First-principles data

## GaNi3Mn2(21-30) surface [P6_3/mmc]
DFT-r2SCAN results
WF: 4.1 eV

## BiLa2(114) surface [I4/mmm]
r2SCAN+rVV10 results
WF: 2.9 eV

## CuPt2Rh [R-3m]
DFT-r2SCAN results
compression modulus: 245 GPa

## ZrZnK2Se3S [Pm]
DFT-r2SCAN results
theoretical density: 4.05 g/cm^3
formation energy with respect to competing phases: 29 meV per atom
cohesive energy per atom: 3.84 eV atom⁻¹

## La4PdGa12 [Im-3m]
DFT-r2SCAN results
rigidity modulus: 51 GPa
Young's modulus of elasticity: 125 GPa

## NiVSi [P4/nmm]
DFT-r2SCAN results
theoretical density: 6.17 g/cm^3
formation energy with respect to competing phases: 51 meV per atom
cohesive energy per atom: 5.22 eV atom⁻¹
N(E_F): 0.08 per eV per atom

## Al2CaSr2As2P2 [C2/c]
DFT-r2SCAN results
magnetic moment: 0.0 μB per atom

## AuNi3N(130) surface [Cmcm], spin-restricted
DFT-r2SCAN results
WF: 5.0 eV

## BaSrC2N4(10-14) surface [R-3m]
DFT-r2SCAN results
IP: 4.3 eV

## Sr9Tl5NaO12(10-10) surface [P31m]
r2SCAN+rVV10 results
E_surf: 1.0 J m⁻²

## AlPdF5 [C2/c]
DFT-r2SCAN results
maximum atomic magnetic moment μ_max: 1.43 Bohr magnetons
saturation magnetisation μ_0M_s: 0.00 T
energetic preference for ferromagnetism over the lowest-lying alternative ordering: -20 meV per magnetic atom

## Ta3C2 [R-3c], dilute Cu solute
DFT-r2SCAN results
solution energy of Cu: 2.84 eV
E_sol(Cu) at the solubility limit: 2.84 eV
ΔV_rel(Cu): -1.7 Å^3
solution enthalpy difference (at saturation minus from the element): 0.00 eV

## HfYYbLaSe6 [R3]
DFT-r2SCAN results
rigidity modulus: 23 GPa
Young's modulus of elasticity: 62 GPa

## K3TaS4 [Pnma]
r2SCAN+rVV10 results
rigidity modulus: 10 GPa
Young's modulus of elasticity: 25 GPa

## nickel tellurite (NiTeO3) [R-3]
r2SCAN+U results
theoretical density: 5.12 g/cm^3
formation energy with respect to competing phases: 18 meV per atom

## In4Pt2Sc5(120) surface [Pbam]
DFT-r2SCAN results
E_surf: 1.4 J m⁻²